First-principles data

two-step thermal ALD of TiSi2 (TiI4 → SiH2I2) on the Si-terminated (021) face of C49-TiSi2 (axis convention a < c < b), doses: 10 Pa for 2 s then 100 Pa for 10 s, with 5 s purges
functional: a mean-field microkinetic model on rev-vdW-DF2 (worse than guessing on published processes)
remark: this model missed its lab check; no growth of TiSi2; that may be false, as this functional puts deposition too far uphill
net GPC (Si, 400 °C): 0.030 atoms/nm²
net GPC (Ti, 400 °C): 0.015 atoms/nm²